Within hybrid DFT (HSE06), beta-cristobalite SiO2 in I-42d (-1.2% biaxial strain in the (100) plane) (remark: doubtful: two programs disagree under PBEsol) is found to have a m_h* (harmonic average over directions) of 2.822 mₑ.